First-principles data

Crystal & Space group & Case & Theory & Remark & Result \\
\hline
OH-terminated amorphous SiO2 (4.1 OH nm⁻²) & - & Hf atom (in C8H20HfO4; bonded to 4 O, and to O of the surface) of reacted Hf(OEt)4 (split into C6H15HfO3 (on O) and C2H5O (on Si)), adsorbed at a surface density of 0.34 × 10¹⁴ per cm² & HSE06 ΔSCF on r2SCAN+rVV10 geometries & not checked against measurements; one small patch, and a learned potential made the glass; the surface is metastable, as it has a lower form; other products may be lower; less sure for a transition metal in a compound & core-level Hf 4f7/2 binding-energy shift (relative to Hf bonded to 4 O in gaseous Hf(OEt)4) -0.10 eV \\
a-InGaZnO4 cooled at a rate of 3 × 10¹² K/s & - & O atom (bonded to 3 In and 1 Zn; 3.52 Å from the defect) at interstitial H (charge -1; as a hydroxyl; nearest metals In at 2.3 Å, Ga at 2.5 Å, In at 2.5 Å, Ga at 2.8 Å and Zn at 3.0 Å) & LAK on r2SCAN geometries & such values missed their lab check; a learned potential made the glass; metals trap two of the electrons, and in HSE06 such forms are almost never as stable as charge +1 & ¹⁷O quadrupolar coupling constant C_Q -2.45 MHz \\
dimerized silicon (100)-(2×1) with one Si–H bond per dimer atom & - & reaction Si-H* + SiHCl3 → Si-Cl* + SiH2Cl2 (ligand's swap with surface hydrogen), A_cell = 1.18 nm² & transition-state theory on HSE06-D3(BJ)//r2SCAN+rVV10 with a CCSD(T) cluster correction & not checked against measurements & log10 of the rate constant (s⁻¹) for reaction from the adsorbed state at 300 °C -3.5; log10 of the rate constant (s⁻¹) for reaction from the adsorbed state at 400 °C -1.1 \\
monoclinic hafnium oxide & P2_1/c, no. 14 & Cr on the Hf site, charge -2, spin 2, about C1 symmetry, nucleus: Cr with 4 O at 1.98 to 2.13 Å, part of the defect and with the most spin & r2SCAN on HSE06 geometries & not checked against measurements & nuclear quadrupole coupling e²qQ/h of ⁵³Cr -10.8 MHz \\